single W atom adsorbed on Au(111) by transition-state theory on PBEsol with r2SCAN+rVV10's prefactor (remark: the same calculation in r2SCAN+rVV10 missed its lab check on barriers; the adatom is metastable, as it's lower once it enters or rearranges the surface; the prefactor is assumed, and may be tenfold off) => exchange frequency per pathway with a surface atom at 25 °C 2.5e+07 s⁻¹, exchange frequency per pathway with a surface atom at 100 °C 2.3e+08 s⁻¹, exchange frequency per pathway with a surface atom at 250 °C 3.1e+09 s⁻¹, exchange frequency per pathway with a surface atom at 400 °C 1.3e+10 s⁻¹
single W adatom on Cu(111) with Mg in a quarter of its top layer by transition-state theory on PBEsol with r2SCAN+rVV10's prefactor (remark: not checked against measurements; functionals disagree on its spin; the added element's arrangement is assumed; the prefactor is assumed, and may be tenfold off) => exchange frequency per pathway with a surface atom at 25 °C 0.49 s⁻¹, exchange frequency per pathway with a surface atom at 100 °C 180 s⁻¹, exchange frequency per pathway with a surface atom at 250 °C 140000 s⁻¹, exchange frequency per pathway with a surface atom at 400 °C 5.9e+06 s⁻¹
single Mo atom adsorbed on the Al(111) surface at a biaxial tensile strain of 3% by transition-state theory on RPBE with r2SCAN+rVV10's prefactor (remark: not checked against measurements; functionals disagree on its spin; the prefactor is assumed, and may be tenfold off; only a scale, as the barrier is under 3 kT) => exchange frequency per pathway with a surface atom at 250 °C 9.7e+11 s⁻¹, exchange frequency per pathway with a surface atom at 400 °C 1.6e+12 s⁻¹